At the DFT-r2SCAN level, Al2AmS4 (#66) shows a VBM offset between the two spin channels of 2.71 eV and an energy of the other spin channel's band edge above the conduction band minimum of 0.55 eV.

According to r²SCAN+U, SrCa2VF8 (#10) has a VBM offset between the two spin channels of 4.94 eV and an energy of the other spin channel's band edge above the conduction band minimum of 0.19 eV.

At the r²SCAN+U level, SrUF6 (#225) shows a VBM offset between the two spin channels of 4.12 eV and an energy of the other spin channel's band edge above the conduction band minimum of 0.63 eV.

According to r²SCAN+U, PbUF6 (Fm-3m) has a VBM offset between the two spin channels of 2.33 eV and an energy of the other spin channel's band edge above the conduction band minimum of 0.70 eV.

At the DFT-r2SCAN level, Na3PuV2S6 (#12) shows a VBM offset between the two spin channels of 1.33 eV and an energy of the other spin channel's band edge above the conduction band minimum of 1.34 eV.

At the r²SCAN+U level, RbLiUBr5 (#15) shows a VBM offset between the two spin channels of 2.39 eV and an energy of the other spin channel's band edge above the conduction band minimum of 0.52 eV.

According to r²SCAN+rVV10, Ga2PaBr6 (R-3) has a VBM offset between the two spin channels of 1.67 eV and an energy of the other spin channel's band edge above the conduction band minimum of 0.44 eV.

According to r²SCAN+U, K2PuCl6 (#12) has a VBM offset between the two spin channels of 0.52 eV and an energy of the other spin channel's band edge above the conduction band minimum of 1.11 eV.

According to r²SCAN+rVV10, C18H32CuN2O16 (#2) has a VBM offset between the two spin channels of 0.40 eV and an energy of the other spin channel's band edge above the conduction band minimum of 0.68 eV.

At the r²SCAN+rVV10 level, Na5CeS4 (Immm) shows a VBM offset between the two spin channels of 1.74 eV and an energy of the other spin channel's band edge above the conduction band minimum of 0.18 eV.

According to r²SCAN+U, FeTi2(PO4)3 (#167) has a VBM offset between the two spin channels of 1.65 eV and an energy of the other spin channel's band edge above the conduction band minimum of 1.20 eV.

According to r²SCAN+U, Zn2V4O9 (#2) has a VBM offset between the two spin channels of 2.10 eV and an energy of the other spin channel's band edge above the conduction band minimum of 1.22 eV.

At the r²SCAN+U level, Bi2VO5 (#40) shows a VBM offset between the two spin channels of 1.00 eV and an energy of the other spin channel's band edge above the conduction band minimum of 0.37 eV.

At the r²SCAN+rVV10 level, C9H6CoN6O2 (#12) shows a VBM offset between the two spin channels of 0.16 eV and an energy of the other spin channel's band edge above the conduction band minimum of 0.28 eV.

At the r²SCAN+U+rVV10 level, sodium hexachloromolybdate(III) (Na3MoCl6) (#163) shows a VBM offset between the two spin channels of 1.01 eV and an energy of the other spin channel's band edge above the conduction band minimum of 0.42 eV.

According to r²SCAN+U, BaSr2Mn2Si4O14 (C2) has a VBM offset between the two spin channels of 0.69 eV and an energy of the other spin channel's band edge above the conduction band minimum of 1.80 eV.